We ran DFT (PBEsol) on the band of the symmetric Mo-O stretch of O bonded to Mo (one mode per cell) at the reacting site before the step O-H* + O-MoO2Cl* → (O)2MoO2* + HCl (earlier: MoO2Cl2 binds at O-H and loses Cl as HCl) on a-InGaZnO4 (6.9 OH/nm²) (1.2 nm² cell) (remark: such values missed their lab check in r2SCAN+rVV10; one small patch, and a learned potential made the glass) and found that its harmonic wavenumber is 968 cm-1.
We ran rev-vdW-DF2 on the band of the Mo-C stretch of CH2 bonded to C and Mo (one mode per cell) at the reacting site after the step O-MoCl4* + BEt3 → O-MoEtCl3* + BEt2Cl (earlier: MoCl5 binds at O-H and loses Cl as HCl) on (101)-oriented alpha-cristobalite SiO2 with 4.9 Q3 Si-OH surface sites per nm² (1.6 nm² cell) (remark: such values missed their lab check in r2SCAN+rVV10; the product may have lower forms) and found that its harmonic wavenumber is 501 cm-1.
We ran HSE06 at r2SCAN's lattice on C on O's site next to Y on Al's site in α-Al2O3 in R-3c (charge +3, C1 symmetry, local vibrational mode: the 2nd highest of 2, mainly a stretch of O-C) (remark: its lab check passed, but had no case like this) and found that its harmonic wavenumber is 1012 cm-1.
We ran r2SCAN+rVV10 on the band of the N-H stretch of hydrogen-bonded NH2 bonded to Hf and Si (one mode per cell) at the reacting site after the step N-H* + HfCl4 → N-HfCl3* + HCl on β-Si3N4(10-10) functionalized with NH2 at 4.5/nm² and NH at 4.5/nm² (1.3 nm² cell) (remark: such values missed their lab check in r2SCAN+rVV10; the product may have lower forms) and found that its harmonic wavenumber is 3018 cm-1 and its harmonic wavenumber with D in place of H is 2202 cm-1.
When the band of the Ge-H stretch of GeH bonded to three Si (one mode per cell) at the reacting site after the step SnH4(g) → SnH3* + H* (at neighbouring atoms of two dimers in one row (bare Ge and bare Ge)) on clean Si(001)-2×1 (2.4 nm² cell) is calculated with r2SCAN+rVV10 (remark: the product may have lower forms), the harmonic wavenumber is 2056 cm-1, the anharmonic wavenumber (Morse estimate) is 1975 cm-1 and the harmonic wavenumber with D in place of H is 1463 cm-1.
We ran r2SCAN meta-GGA on a H–Al defect pair (H_i–Al_La) in hexagonal La2O3 in P-3m1, No. 164 (charge +1, C1 but nearly Cs symmetry, local vibrational mode: the 2nd highest of 7, a bend or wag of H across its bond to O) and found that its harmonic wavenumber is 804 cm-1, its harmonic wavenumber (D in place of the defect's H) is 584 cm-1 and its harmonic wavenumber (¹⁸O in place of ¹⁶O at an O 0.97 Å from the defect's H) is 803 cm-1.
When a Li–Zn defect pair (Li_i–Zn_Ga) in zincblende GaAs (charge 0, C2v symmetry, local vibrational mode: the 2nd highest of 3) is calculated with RPBE at r2SCAN's lattice, the harmonic wavenumber (64-site cell, one k-point) is 386 cm-1.
When the band of the umbrella of CH3 bonded to Si (one mode per cell) at the reacting site after the step SiHMe3 → SiMe3* + H* on pristine Mo(110) (1.1 nm² cell) is calculated with DFT (PBEsol) (remark: such values missed their lab check in r2SCAN+rVV10; the product may have lower forms), the harmonic wavenumber is 1181 cm-1.
When an Y–P defect pair (Y_Zr–P_Si) in zircon (ZrSiO4) (charge 0, C2v symmetry, local vibrational mode: the only one) is calculated with r2SCAN meta-GGA (remark: its lab check passed, but had no case like this; may lie within the host's longitudinal optical band), the harmonic wavenumber is 1129 cm-1.
When the band of the antisymmetric C-H stretch of CH3 bonded to Si (5 modes per cell) at the reacting site after the step SiMe3Cl → SiMe3* + Cl* on bare monoclinic HfO2(-111) (1.3 nm² cell) is calculated with rev-vdW-DF2 (remark: such values missed their lab check in r2SCAN+rVV10; the product may have lower forms), the harmonic wavenumber (intensity-weighted mean) is 3009 cm-1.
We ran r2SCAN+rVV10 on a gain peak (mostly the symmetric C-H stretch of CH3 bonded to N) in the infrared difference spectrum (after less before, reacting groups only, field normal to the surface, 20 cm-1 line width) of the step O-H* + Hf(NMe2)4 → O-Hf(NMe2)3* + HNMe2 on (0001)-oriented SiC (4H polytype) with one OH bonded to each uppermost silicon atom (1.0 nm² cell) (remark: an idealized termination; the product may have lower forms) and found that its harmonic wavenumber is 2933 cm-1.
We ran rev-vdW-DF2 on the band of the skeletal bend at Mo bonded to five F and three Ru (mixed with the skeletal bend at Ru bonded to F and 9 Ru; one mode per cell) at the reacting site after the step MoF6 → MoF5* + F* on pristine Ru(0001) (1.0 nm² cell) (remark: such values missed their lab check in r2SCAN+rVV10; the product may have lower forms) and found that its harmonic wavenumber is 305 cm-1.
When a H–C defect pair (H_i–C_B) in c-BN (charge -2, C1 but nearly Cs symmetry, local vibrational mode: the 2nd highest of 3, a bend or wag of H across its bond to C) is calculated with PBEsol at r2SCAN's lattice, the harmonic wavenumber is 1565 cm-1.
When a H–F defect pair (H_i–F_S) in molybdenite (MoS2) in P63/mmc, No. 194 (2H polytype, at the measured lattice, charge -1, Cs symmetry, local vibrational mode: the highest of 4) is calculated with DFT (PBEsol), the harmonic wavenumber is 1179 cm-1.